Simulation summary

HfCo₂Ga₅ (I4/mmm, tetragonal), (100) face, d_slab = 9.8 Å / PBEsol / mean density of states in a window of roughly ±0.2 eV centred on E_F 0.651 states/eV per atom / spin polarization near E_F -6.72 % / maximum spin magnetic moment on a single atom 0.294 μ_B
TaCu (P4/nmm, tetragonal), (110) face, d_slab = 7.9 Å / r2SCAN / mean density of states in a window of roughly ±0.2 eV centred on E_F 0.825 states/eV per atom
Sc₃SiSe₂ (C2/c, monoclinic), (010) face, d_slab = 11.4 Å / TM / mean density of states in a window of roughly ±0.2 eV centred on E_F 0.587 states/eV per atom
Sr₄AuGa (P4/mmm, tetragonal), (110) face, d_slab = 5.4 Å / r2SCAN / mean density of states in a window of roughly ±0.2 eV centred on E_F 0.770 states/eV per atom
MoPd₃ (I4/mmm, tetragonal), (100) face, d_slab = 7.7 Å / PBEsol / mean density of states in a window of roughly ±0.2 eV centred on E_F 1.032 states/eV per atom
Ti₂Al₅ (C2/m, monoclinic), (100) face, d_slab = 5.7 Å / r2SCAN-L / mean density of states in a window of roughly ±0.2 eV centred on E_F 1.129 states/eV per atom
WB₂ (R3̄m, rhombohedral) / PBEsol / mean density of states in a window of roughly ±0.2 eV centred on E_F 0.297 states/eV per atom
PdAuAg, (100)-oriented slab, ca. 9 Å thick, in the ordered crystal's own setting, outermost Ag sites occupied by Cu / r2SCAN / mean density of states in a window of roughly ±0.2 eV centred on E_F 0.350 states/eV per atom
B11 TiAg (P4/nmm), (101) surface, 10.8 Å film / r2SCAN+SOC (remark: doubtful) / mean density of states in a window of roughly ±0.2 eV centred on E_F 0.739 states/eV per atom
Hf₂ZrTiN₂ (Amm2, orthorhombic), (010) face, d_slab = 15.0 Å / LDA / mean density of states in a window of roughly ±0.2 eV centred on E_F 0.716 states/eV per atom
ScAlGe (Cmcm, orthorhombic), (010) face, d_slab = 4.9 Å / r2SCAN / mean density of states in a window of roughly ±0.2 eV centred on E_F 0.299 states/eV per atom
RuRh2 (P-3m1), (11-20) surface, 6.7 Å film / optB86b-vdW / mean density of states in a window of roughly ±0.2 eV centred on E_F 1.588 states/eV per atom